Compound & Space group & Case & Theory & Result \\
\hline
lanthanum lutetium aluminum oxide La$_2$LuAlO$_6$ & I4/m & - & MACE-MPA-0+D3(BJ) (machine-learned potential) & heat of formation -3.64 eV per atom \\
hexagonal Sb$_2$Te & P-3m1 & [11-20], [1-100] shear strain component = +4.5% & HSE06+D3(BJ) & calculated band gap 0.00 eV \\
Pd$_9$AuSn$_2$ intermetallic & P4/mmm & - & HSE06 hybrid DFT & V/N 15.9 Å³/atom \\
Ti$_5$Rh intermetallic & C2/m & [001], [010] shear strain component = +1.12% & DFT (PBEsol) & calculated band gap 0.00 eV \\